| Compound | Symmetry | Case | Theory | Remark | Result |
|---|---|---|---|---|---|
| trigonal GeSn$_6$C | #156 | - | optB86b-vdW | - | volume 29.0 Å³/atom |
| AlTiPt6 | P4/mmm | on the lattice of MgTiPt6 | r2SCAN | - | resistivity ρ at 300 K 32.8 micro-ohm cm |
| hexagonal BeZn$_2$SeTe$_2$ | #186 | - | r2SCAN | - | formation energy from the elements -0.61 eV per atom |
| tetragonal Pb$_5$C$_4$Ge | #119 | - | r2SCAN | without LO-TO splitting | highest phonon wavenumber at q = 0 (without LO–TO splitting) 510 cm^-1 |
| hexagonal Ti$_2$PdN | #194 | - | r2SCAN | - | theoretical band gap 0.00 eV |
| monoclinic ordered Ba$_2$Zn$_{0.75}$Cd$_{0.25}$ | #12 | - | PBEsol | - | formation energy from the elements -0.14 eV per atom |
| tetragonal cesium lead bromide | #140 | - | HSE06 | - | theoretical E$_g$^dir 2.546 eV |
| orthorhombic CaO$_3$ | #41 | - | PBEsol | - | theoretical E$_g$^dir 2.281 eV |
| cubic TiMnCoSn | #216 | - | RPA@r²SCAN | - | formation energy from the elements -0.28 eV per atom |
| monoclinic Na$_2$TlInBr$_4$ | #10 | -1.5% uniaxial strain parallel to [100] | HSE06 | - | longest Br bond length in the first coordination shell 3.339 Å; avg. transverse strain ε$_T$ 0.478 % |
| orthorhombic SrLuAgSe$_3$ | #63 | - | BEEF-vdW | - | m$_e$* 0.63 m_e |
| SnPbGe4S2Te4 | Cm | - | LDA | doubtful | harmonic mean of the directional hole effective masses 0.107 m_e |